With PBEsol, we obtain for VSn3S4Te4 (space group C2) a magnetic moment of 0.05 μB/atom.

Calculations on RuPtAgAl (space group F-43m) with rVV10 yield a magnetic moment of 0.20 μB/atom.

With rVV10, we obtain for CmPt2 (space group Fd-3m) (uniaxial strain ∥ [111]: +1%) a magnetic moment of 2.32 μB/atom.

With r²SCAN+rVV10, we obtain for C4H12Br4FeAs (space group F-43m) (+4.5% shear strain between [001] and [110]) a magnetic moment of 0.23 μB/atom.

Calculations on AmBr3 (space group P6_3/m) with LDA+U yield a magnetic moment of 1.50 μB/atom.

Calculations on CrIr5As (space group P4/mmm) (on the lattice of CrPt5As) with PBEsol yield a magnetic moment of 0.07 μB/atom.

With r²SCAN, we obtain for L12 CrPd3 a magnetic moment of 0.00 μB/atom.

Calculations on Ba2SrFeSe6 (space group I4/m) with HSE06 yield a magnetic moment of 0.40 μB/atom.

With optPBE-vdW, we obtain for CrBiTe2 (space group R-3m) (at a pressure of 4.5 GPa) a magnetic moment of 0.00 μB/atom.

With rMGGAC, we obtain for NbMnIn (space group P6_3/mmc) a magnetic moment of 0.88 μB/atom.

With v2-sregTM, we obtain for Co4PtPd2Ni3 (space group P4mm) (at 15 GPa) a magnetic moment of 0.99 μB/atom.

Calculations on Mn3MoO6 (space group R-3) with HSE06 yield a magnetic moment of 1.50 μB/atom.